Calculated properties

According to PBE0-D3(BJ)//ωB97X-D3(BJ), e + BH3(OH2) → H + BH2(OH2)+ + 2e (dissociative ionization, gas phase) (remark: not checked against measurements) has a thermochemical onset at 0 K of 9.93 eV.